DFT results

compound & symmetry & case & theory & remark & result \\
\hline
gas-phase reaction Si(NMe2)3(O2CH) → SiH(NMe2)3 + CO2 & - & - & transition-state theory on r²SCAN-D4//PBE0-D3(BJ) & not checked against measurements & log10 of the high-pressure rate constant in s⁻¹ (200 °C) -10.0; log10 of the high-pressure rate constant in s⁻¹ (300 °C) -6.0; log10 of the high-pressure rate constant in s⁻¹ (400 °C) -3.2 \\
sinoite (disilicon dinitride oxide) & - & defect pair of a phosphorus substitutional on silicon and hydrogen in an interstitial position, charge +1, spin 1/2, about C1 symmetry & r²SCAN on HSE06 geometries & this charge is never the stable one & net spin on all the H atoms 0.84 electrons; net spin on all the N atoms 0.11 electrons; net spin on all the O atoms 0.06 electrons; net spin on all the P atoms 0.00 electrons; net spin on all the Si atoms 0.00 electrons \\
(111) symmetric tilt boundary about the [1$\bar{1}$0] axis in β-phase Sn & - & - & r²SCAN & not checked against measurements; r2SCAN puts another bulk phase lower & work of separation to the crystal's plain, relaxed faces 0.79 J/m² \\
N at the Σ11 (113)[1$\bar{1}$0] STGB in fcc Cu & - & interstitial, 3.14 solute atoms per nm² & LAK + Landauer transport & the same calculation in r2SCAN missed its lab check on pure metals' clean boundaries; may not be converged & specific resistance added to the clean boundary's 0.384 fΩ m²; specific resistance 0.451 fΩ m²; mean electron reflection probability 33.8 %; Landauer conductance per area 0.7491 ×10¹⁵ S/m² \\
amorphous In-Ga oxide (In:Ga = 3:1) & - & O atom (bonded to 1 In and 2 Ga; 3.06 Å from the defect) at an O vacancy holding one H (charge +1; as H on metal; the missing O was bonded to 1 In and 2 Ga; nearest metals Ga at 1.8 Å, Ga at 2.2 Å, In at 2.3 Å, In at 3.2 Å and Ga at 3.2 Å) & LAK on r²SCAN geometries & such values missed their lab check; a learned potential made the glass; the sign means little, as η is near 1 & quadrupole coupling C_Q of ¹⁷O -4.08 MHz \\
clean Ru(0001) & - & reaction HfCp(NMe2)3 → Hf(C5H5)(NMe2)2* + NMe2* (HfCp(NMe2)3 = (cyclopentadienyl)tris(dimethylamido)hafnium) at a full inhibitor layer of butanethiol (bound by BuSH → C4H9S* + ½ H2; 5.7 per nm²), 1.57 nm² cell & optB88-vdW//r²SCAN+rVV10 & not checked against measurements; a surface atom is drawn up, over an unknown barrier; from a constrained structure, not a true saddle; the inhibitors move aside, over an unknown barrier & transition-state energy (relative to the separated reactants) 7.41 eV; activation barrier (from the adsorbed state) 8.31 eV; shift of the transition-state energy by the inhibitor (inhibited less uninhibited surface, each at its best site) 9.12 eV \\
gas-phase reaction ZnH(NEt2) → ZnH(NHEt) + C2H4 & - & - & PBE0-D3(BJ) & not checked against measurements & reaction enthalpy at 298 K 95.6 kJ/mol; reaction entropy at 298 K and 1 bar 170 J/(mol K) \\
wet-etch reaction in which liquid water breaks the Si-Si bond of silicon modeled as a SiF$_{3}$-Si(SiH$_{3}$)$_{3}$ cluster & - & 3 further explicit waters, in pure water, associative path & PBE0-D3(BJ)/SMD//B3LYP-D4 & this method missed its lab check; the change with temperature is unreliable & log10 of the Eyring rate per bond in s⁻¹ (80 °C, in pure water) 1.2; log10 of the Eyring rate per bond in s⁻¹ (160 °C, in pure water) 1.7 \\
bare amorphous InGaZnO4 & - & O atom (bonded to Mo, and to Ga of the surface) of intact adsorbed MoO2Cl2, coverage 0.86 per nm² & HSE06 ΔSCF on r²SCAN+rVV10 geometries & its lab check passed, but had no case like this; one small patch, and a learned potential made the glass; partly dissociated, with a bond stretched by over 18%; at best metastable, as a reacted form is lower; less sure, as electrons probably drifted into a level that the hole pulls down & core-level O 1s binding energy (from the vacuum level of the adsorbate-free surface, calibrated to one measured line) 537.30 eV; core-level O 1s binding-energy shift (relative to the substrate's own line) 1.25 eV \\
monoclinic polymorph of HfO$_{2}$ (space group P21/c) & - & clamped to the polar phase's (001) plane at +1% biaxial strain, in its own lowest orientation & GGA-PBEsol & not checked against measurements & mean static permittivity (at fixed strain) 18.9; static permittivity normal to the film (at fixed strain, with its long axis along the film's normal and its twofold axis in the film's plane) 15.5; mean optical permittivity 4.98; lowest principal static permittivity (at fixed strain) 15.3; middle principal static permittivity (at fixed strain) 20.3; highest principal static permittivity (at fixed strain) 21.2 \\
V_O with NH added, near the amorphous HfO$_{2}$/amorphous In$_{2}$O$_{3}$ interface & - & 0.6 Å into the amorphous In2O3 from interface 1 & HISS & one site in one model; not checked against measurements & binding energy (positive if bound) relative to a free NH radical (charge +1 before and after) 3.06 eV; binding energy (positive if bound) relative to a free NH radical (charge 0 before and after) 4.15 eV; binding energy (positive if bound) relative to a free NH radical (Fermi level at the CBM of amorphous In2O3) 4.15 eV \\
Yb-doped, O-deficient tetragonal ZrO$_{2}$ (P42/nmc) with Yb on 12.5% of cation sites and compensating vacancies on 3.12% of O sites & - & stress-free, one quasi-random Zr28Yb4O62 cell & r²SCAN & not checked against measurements & shortest edge of the pseudocubic cell 5.123 Å; middle edge of the pseudocubic cell 5.127 Å; longest edge of the pseudocubic cell 5.175 Å \\
clean Ag(111) & - & ordered monolayer of the thiol C12H26S (R-SH → RS* + ½ H2, R = dodecyl), 4.63 molecules per nm², 1 per cell & BEEF-vdW on rev-vdW-DF2 geometries & not checked against measurements & work function of the uncoated surface 4.65 eV \\
Be-substituted rocksalt MgO (4 Be_Mg per 16-f.u. cell) & - & one quasi-random cell, (001) film at -2% biaxial strain, space group P1, pseudocubic axes a ≤ b & LDA & not checked against measurements; includes local shifts around the defects & mean polar displacement of Mg along a 0.032 Å; mean polar displacement of Mg along b 0.037 Å; mean polar displacement of Mg along c 0.079 Å; ionic polarization from formal charges 47.2 μC/cm² \\
a-Si$_{3}$N$_{4}$ with 4.3 NH$_{2}$/nm² and 4.3 NH/nm² & - & MoCl5 adsorbed on a full inhibitor layer of methanesulfonic acid (bound by MeSO3H + NH2* → CH3SO3* + NH3; 3.4 per nm²), 1.16 nm² cell & optB88-vdW//r²SCAN+rVV10 & not checked against measurements; one patch of a glass that a learned potential made; the slab has a lower form & molecular adsorption energy (negative if bound) -0.89 eV \\
orthorhombic Pca2_1 Hf$_{0.5}$Zr$_{0.5}$O$_{2}$ with La and Ce on 6.25% and 3.12% of the cation sites and compensating V_O on 1.56% of the O sites & - & stress-free, one quasi-random Zr15Hf14La2CeO63 cell & HSE & not checked against measurements & calculated band gap (counting any defect levels) 4.07 eV \\
(CH3)2NNH2 adsorbed on Hf/N-terminated HfN(100) & - & - & r²SCAN+rVV10//rev-vdW-DF2 & the same calculation in rev-vdW-DF2 missed its lab check on binding energies; the program warned about an electronic state & harmonic free energy of adsorption at 10 Pa (200 °C) -0.24 eV; harmonic free energy of adsorption at 10 Pa (300 °C) 0.03 eV; harmonic free energy of adsorption at 10 Pa (400 °C) 0.30 eV \\
amorphous In-Ga-Zn oxide (In:Ga:Zn = 10:1:1) & - & O atom (bonded to 3 In; 3.36 Å from the defect) at an O vacancy (charge +2; the missing O was bonded to 2 In and 1 Zn; nearest metals In at 2.1 Å, Zn at 2.2 Å, In at 2.6 Å, In at 3.3 Å and In at 3.4 Å) & HSE06 on r²SCAN geometries & such values missed their lab check; a learned potential made the glass & quadrupole coupling C_Q of ¹⁷O -3.52 MHz \\
bimolecular gas-phase exchange SiF$_{4}$ + Si$_{2}$H$_{6}$ → SiHF$_{3}$ + SiH$_{3}$SiH$_{2}$F & - & - & ωB97X-D3(BJ) & - & Si-H distance (new bond in the first product) 1.46 Å; Si-H Mayer bond order (new bond in the first product) 0.97; Hirshfeld charge on the Si in the first product 0.61 e; Si-F distance (new bond in the second product) 1.61 Å; Si-F Mayer bond order (new bond in the second product) 1.06; Hirshfeld charge on the Si at the reaction site in the second product 0.33 e \\
TiC (titanium(IV) carbide) & Fm$\bar{3}$m & vacancy-mediated copper diffusion, on Ti's site, paired with a vacancy of Ti & PBEsol on r²SCAN geometries & not checked against measurements; a lower path may be missing; activation energies built on it missed their lab check & migration barrier (along [111]) 4.00 eV; upper bound on the migration barrier (in all three dimensions) 4.00 eV; top of the highest hop in which the guest moves (above the lowest guest-vacancy pair) 2.70 eV \\
tetragonal (P42/nmc) ZrO2 with Er on 6.25% of the cation sites and compensating vacancies on 1.56% of the O sites & - & clamped to the polar phase's (001) plane at +2% biaxial strain, in its own lowest orientation, one quasi-random Zr30Er2O63 cell & r²SCAN+rVV10 & the tetragonal cell is distorted, and is tetragonal only on average & mean Bader charge of Er 2.24 e; mean Bader charge of Zr 2.68 e; mean Bader charge of O -1.35 e \\
lutetium-doped wurtzite GaN (16.7% of cation sites) & - & stress-free, one quasi-random Ga40Lu8N48 cell, lowest unconstrained path found for polarization reversal in 48 formula units & HSE06 on r²SCAN+rVV10 geometries & not checked against measurements & switching barrier 89.8 meV per formula unit \\
dissociation of adsorbed Ta(NH)F$_{5}$ to adsorbed TaF$_{5}$ and NH on N-terminated ε-TaN(10$\bar{1}$1) & - & - & harmonic transition-state theory on r²SCAN+rVV10//rev-vdW-DF2 & the same calculation in rev-vdW-DF2 missed its lab check on barriers; the barrier may be far too high, as the path may not begin at the reactant's lowest pose & log10 of the forward rate constant in s⁻¹ (200 °C) 5.6; log10 of the forward rate constant in s⁻¹ (300 °C) 6.9; log10 of the forward rate constant in s⁻¹ (400 °C) 7.8; log10 of the backward rate constant in s⁻¹ (300 °C, per site at unit coverages) 1.8 \\
amorphous multicomponent oxide with In, Ga and Zn cations in a mole ratio of 1:2:1 & - & O atom (bonded to 2 In and 1 Ga; 3.18 Å from the defect) at an O vacancy (charge +2; the missing O was bonded to 3 In; nearest metals In at 2.3 Å, In at 2.5 Å, In at 2.7 Å, Ga at 3.3 Å and Ga at 3.9 Å) & r²SCAN & not checked against measurements; a learned potential made the glass; without the cell's charged background, about 0.2 eV higher per unit of positive charge; with the core hole its sign may differ & initial-state O 1s binding-energy shift (relative to its element's mean in the defect-free film) 0.01 eV; initial-state O 1s binding-energy shift (relative to the same atom without the defect) 0.31 eV \\
amorphous indium-zinc oxide (1:2 In:Zn) & - & O atom (bonded to 3 In and 1 Zn at 2.04 to 2.21 Å), defect-free, quenched sample 1 & LAK on r²SCAN geometries & such values missed their lab check; a learned potential made the glass & quadrupole coupling C_Q of ¹⁷O 2.17 MHz \\
anatase cell of 12 TiO$_{2}$ units in which indium replaces 2 of the titanium atoms and 1 oxygen atom is missing & - & lowest arrangement found, stress-free, space group P1 & DD-PBE0 on r²SCAN+rVV10 geometries & not checked against measurements & calculated band gap 4.36 eV \\
reaction Mo((CH3)3CN)(N(CH3)2)* → Mo((CH3)3CN)* + N(CH3)2* on Si-terminated Mo5Si3(110) & - & - & rev-vdW-DF2 & the barrier may be too low, as DFT didn't follow the whole path & Mo-N distance in the transition state (breaking bond) 3.27 Å; magnitude of the transition state's imaginary frequency (rigid slab) 86 cm-1; net Bader charge on the adsorbate in the transition state -1.12 e; zero-point correction to the forward barrier -0.01 eV \\
organosilicate glass (SiCOH) with one methyl group to each Si (modelled as Si22C22O33H66) & - & one CO2 molecule, at one cell's bottleneck, centred 1.13 Å from the nearest atom of the undisturbed glass, closest contact O to H 2.30 Å & rev-vdW-DF2 on r²SCAN+rVV10 geometries & not checked against measurements; the glass is a bond-switching model & barrier to permeation (highest point of the easiest path through the glass, relative to the free gas) 0.58 eV; barrier to diffusion (highest point of the easiest path through the glass, relative to the lowest site) 0.86 eV \\
the reaction MoO(NH2)Cl4* → MoOCl4* + NH2* on Mo/N-terminated β-Mo2N(001) & - & - & harmonic transition-state theory on r²SCAN+rVV10//rev-vdW-DF2 & the same calculation in rev-vdW-DF2 missed its lab check on barriers; the barrier may be too low, as DFT didn't follow the whole path & log10 of the backward rate constant in s⁻¹ (300 °C, per site at unit coverages) -6.7 \\
RuAl (ruthenium monoaluminide) & Pm$\bar{3}$m & in compression along [111], other stresses relaxed & r²SCAN & past the first instability in r2SCAN & shortest Ru-Al distance (among the unstrained crystal's neighbours, at the highest stress) 1.81 Å; longest Ru-Al distance (among the unstrained crystal's neighbours, at the highest stress) 2.74 Å; shortest Ru-Ru distance (among the unstrained crystal's neighbours, at the highest stress) 2.93 Å; longest Ru-Ru distance (among the unstrained crystal's neighbours, at the highest stress) 2.93 Å; shortest Al-Al distance (among the unstrained crystal's neighbours, at the highest stress) 2.93 Å; longest Al-Al distance (among the unstrained crystal's neighbours, at the highest stress) 2.93 Å \\
F⁻ + HfH$_{2}$F⁺ ion-pair channel of gas-phase HfH$_{2}$F$_{2}$ under electron impact & - & - & PBE0-D3(BJ)//ωB97X-D3(BJ) & not checked against measurements & thermochemical threshold energy at 0 K 11.33 eV \\
amorphous In$_{2}$O$_{3}$ & - & O atom (bonded to 3 In; 3.31 Å from the defect) at interstitial H (charge +1; as a hydroxyl; nearest metals In at 2.7 Å, In at 2.7 Å, In at 2.7 Å, In at 2.8 Å and In at 2.9 Å) & LAK on r²SCAN geometries & such values missed their lab check; a learned potential made the glass & quadrupole coupling C_Q of ¹⁷O 4.77 MHz \\